{"compound": "polar o-Hf₀.₅Zr₀.₅O₂ with 6.25% of the cations replaced by Ge", "system": "(001) film, in-plane biaxial strain -1%, a single quasi-random Hf₁₅Zr₁₅Ge₂O₆₄ configuration", "method": "r2SCAN+rVV10", "cell volume normalized per cation site [Å^3]": 32.97, "mean polar shift of the anions from ideal fluorite positions [Å]": 0.254, "mean in-plane stress (tensile positive) [GPa]": -4.3}
{"compound": "Pca2₁ HfO₂", "system": "(101) thin film, +2% biaxial misfit strain, collective polarization reversal passing through the tetragonal structure", "method": "r2SCAN+rVV10", "V/N_cation at the transition state [Å^3]": 33.53, "theoretical band gap Eg (at the transition state) [eV]": 5.10}
{"compound": "layered hexagonal (held flat) AlN with Sc on 16.7% of the cation sites", "system": "clamped to the wurtzite phase's (0001) plane at +1% biaxial strain, one quasi-random Al40Sc8N48 cell", "method": "r2SCAN+rVV10", "cell volume normalized per cation site [Å^3]": 19.64, "axial ratio": 1.369, "mean in-plane stress (tensile positive) [GPa]": -23.7}
{"compound": "charge-compensated Sc-doped tetragonal HfO₂ (P42/nmc) with Sc on 6.25% of cation sites and vacancies on 1.56% of O sites", "system": "epitaxially strained to the (001) plane of the polar phase at 0% biaxial strain, in its own lowest-energy orientation, single Hf₃₀Sc₂O₆₃ SQS", "method": "r2SCAN+rVV10", "remark": "the tetragonal cell is distorted, and is tetragonal only on average", "cell volume normalized per cation site [Å^3]": 33.24, "mean in-plane stress (tensile positive) [GPa]": 0.6}
{"compound": "polar orthorhombic (Pca21) ZrO2", "system": "clamped to the polar phase's (111) plane at +3% biaxial strain, in its own lowest orientation", "method": "r2SCAN+rVV10", "cell volume normalized per cation site [Å^3]": 35.05, "mean in-plane stress (tensile positive) [GPa]": 8.2}
{"compound": "polar o-ZrO₂ with 18.8% of the cations replaced by Ti", "system": "zero stress, single Zr₂₆Ti₆O₆₄ SQS, homogeneous polarization switching via the tetragonal phase", "method": "r2SCAN+rVV10", "V/N_cation at the transition state [Å^3]": 33.30, "theoretical band gap Eg (at the transition state) [eV]": 3.36}
{"compound": "ZrO₂ (polar orthorhombic, Pca2_1) co-doped with Y on 6.25% and Sc on 6.25% of cation sites, with charge-compensating vacancies on 3.12% of the O sublattice", "system": "zero pressure, one Zr₂₈Y₂Sc₂O₆₂ SQS", "method": "r2SCAN+rVV10", "remark": "a more distorted form of the stress-free polar phase is lower", "cell volume normalized per cation site [Å^3]": 34.20, "mean polar shift of the anions from ideal fluorite positions [Å]": 0.239}
{"compound": "P42/nmc tetragonal Hf₀.₅Zr₀.₅O₂ containing 3.12% cerium on the metal sites", "system": "zero pressure, one Zr₁₆Hf₁₅CeO₆₄ SQS", "method": "r2SCAN+rVV10", "cell volume normalized per cation site [Å^3]": 33.49}
{"compound": "Dy-doped antipolar orthorhombic Pbca HfO₂ with 6.25% Dy on the cation sites and 1.56% charge-compensating O vacancies on the O sites", "system": "zero pressure, one Hf₃₀Dy₂O₆₃ SQS", "method": "r2SCAN+rVV10", "cell volume normalized per cation site [Å^3]": 33.34}
{"compound": "Nd-doped zinc-blende GaN (8.33% of cations replaced)", "system": "zero pressure, one Ga₄₄Nd₄N₄₈ SQS", "method": "r2SCAN+rVV10", "cell volume normalized per cation site [Å^3]": 23.81}
{"compound": "Ca+Hf co-substituted rocksalt AlN (cation-site fractions: 12.5% Ca, 12.5% Hf)", "system": "zero pressure, one Al₃₆Ca₆Hf₆N₄₈ SQS", "method": "r2SCAN+rVV10", "cell volume normalized per cation site [Å^3]": 19.05}
{"compound": "Hf₀.₅Zr₀.₅O₂:Y (Pca2₁, 6.25% cation-site substitution, 1.56% of O sites vacant for charge balance)", "system": "uniform switching through the tetragonal structure, (001) film, ε_biax = 0%, one quasirandom Hf₁₅Zr₁₅Y₂O₆₃ cell", "method": "r2SCAN+rVV10", "V/N_cation at the transition state [Å^3]": 33.87, "theoretical band gap Eg (at the transition state) [eV]": 4.23}
{"compound": "Hf₀.₅Zr₀.₅O₂:Cd (Pca2₁, 3.12% cation-site substitution, 1.56% of O sites vacant for charge balance)", "system": "unstressed, one Zr₁₆Hf₁₅CdO₆₃ SQS, +P to −P along the lowest unconstrained path located, 32 f.u. switched", "method": "r2SCAN+rVV10", "V/N_cation at the transition state [Å^3]": 33.59, "theoretical band gap Eg (at the transition state) [eV]": 4.09}
{"compound": "Mg-doped wurtzite ZnO with Mg on 50% of cation sites, confined to alternate (0001) planes", "system": "zero stress, Zn₂₄Mg₂₄O₄₈ supercell, lowest-energy unconstrained polarization switching path found for 48 formula units", "method": "r2SCAN+rVV10", "V/N_cation at the transition state [Å^3]": 22.71, "c/a at the transition state": 1.362, "theoretical band gap Eg (at the transition state) [eV]": 2.26}
{"compound": "HfO₂ in the polar orthorhombic phase (space group Pca2_1, No. 29) with uncompensated V_O on 1.56% of O sites", "system": "(111) film at 0% biaxial strain, Hf32O63 cell, lowest unconstrained path found for polarization reversal in 32 formula units", "method": "r2SCAN+rVV10", "V/N_cation at the transition state [Å^3]": 33.34, "theoretical band gap Eg (at the transition state) [eV]": 2.13}
{"compound": "germanium-doped ZrO₂, antipolar orthorhombic phase (Pbca), dopant concentration 6.25% of cation sites", "system": "zero pressure, one Zr₃₀Ge₂O₆₄ SQS", "method": "r2SCAN+rVV10", "cell volume normalized per cation site [Å^3]": 33.28}